First-principles data

ZnAsI (Cmcm) by HSE06+D3(BJ) => theoretical bandgap 0.56 eV
cubic SnAu4Ag (F-43m) by DFT (PBEsol) => K0 123 GPa
trigonal Zn2YCaGe2 (P-3m1) by HSEsol => mean density of states in a window of roughly ±0.2 eV centred on EF 0.276 states/eV per atom, Hill shear modulus 47.52 GPa, VRH Young's modulus 115.9 GPa, c11 174.0 GPa, c12 34.75 GPa, c13 42.80 GPa
Au4Al2Sn3BiSb2 (I-42m) by DFT (PBEsol) (remark: without LO-TO splitting) => highest phonon wavenumber at q = 0 (without LO–TO splitting) 209 cm-1
tetragonal Nb2Ge3 (I4/mmm), constrained to the W2Ge3 lattice by optPBE-vdW => mean density of states in a window of roughly ±0.2 eV centred on EF 0.515 states/eV per atom
Sn2ZnN (P63/mmc) by HSE06 hybrid DFT => theoretical bandgap 0.00 eV
tetragonal AgRhMg4 (P4/mmm) by r2SCAN+SOC => formation energy -0.29 eV per atom
tetragonal NbZr2C2N (I4/mmm) by DFT (PBEsol) => minimum optical phonon frequency ω_min at the Γ point (imaginary modes negative) 180.6 cm-1
Ag2ZnSnTe4 (I-4), +2.25% biaxial strain in the (001) plane by r2SCAN meta-GGA => mean atomic volume 32.6 Å3/atom
tetragonal CrZrN (P4/nmm) by HSE06 hybrid DFT (remark: without LO-TO splitting) => highest phonon wavenumber at q = 0 (without LO–TO splitting) 554 cm-1
monoclinic Zn2Be2TeSe3 (Pm) by r2SCAN meta-GGA => direction-averaged optical dielectric constant 6.347, directionally averaged long-wavelength refractive index 2.519
tetragonal AgK2NaO2 (I4/mmm) by HSE12s => theoretical bandgap 2.55 eV